First-principles data

AgBiF4 (space group R-3m) by PBE+D3 → electron effective mass 0.77 m_0
Al$_{3}$GaP$_{2}$As$_{2}$ (space group Fmm2) by GFN1-xTB (tight binding) → mean atomic volume 21.8 A^3/atom